According to r2SCAN+rVV10, wurtzite AlN with Ga on 8.33% of the cation sites and La on 8.33% of the cation sites (stress-free, one quasi-random Al40Ga4La4N48 cell) has a longitudinal bulk acoustic wave velocity along the c axis, open circuit of 9.43 km/s.

At the r2SCAN meta-GGA level, wurtzite Al$_{0.75}$Sc$_{0.25}$N in which Si replaces 8.33% of the cations and C replaces 8.33% of the anions (fully relaxed Al$_{32}$Sc$_{12}$Si$_4$C$_4$N$_{44}$ supercell, one special quasi-random structure) shows a longitudinal bulk acoustic wave velocity along the c axis, open circuit of 9.37 km/s.